formula & symmetry & method & mean distance from the Ge site to its 12 nearest neighbours [Å] \\
\hline
AgCu2Ge & Pm & r²SCAN & 2.729 \\
In3Ge2 & C2/m & GGA-PBE & 3.241 \\